Calculated properties

Task: estimate the ωB97X-D3(BJ) result for the gas-phase protolysis MoO2(acac)2 + HN(CH3)2 → MoO2(N(CH3)2)(acac) + Hacac (Hacac: acetylacetone (enol), acac: acetylacetonate).
Answer: length of the reacting Mo–O bond in the first reactant 2.00 angstrom, Mayer's bond order for the reacting molybdenum-oxygen bond in the first-listed reactant 0.95, net charge on the Mo atom in reactant 1 by Hirshfeld partitioning 0.93 e, r(H-N) for the reacting bond of reactant 2 1.01 angstrom and Mayer bond order of the reacting H-N bond in the second reactant 0.98

Task: estimate the ωB97X-D3(BJ) result for the gas-phase protolysis MoO2(acac)2 + H2O2 → MoO2(acac)(OOH) + Hacac (Hacac: acetylacetone (enol), acac: acetylacetonate).
Answer: interatomic distance R(Mo-O) of the newly created bond in the first product 1.94 angstrom, first-product Mayer bond order for the newly created Mo–O bond 1.07, Hirshfeld charge of Mo in the first product 0.93 e, length of the newly formed H–O bond in the second product 1.01 angstrom and BO_Mayer(H–O) of the new bond in product 2 0.86